First-principles data

1. orthorhombic MgZn4S3O2 (space group Imm2): r2SCAN atomic volume 16 Å³/atom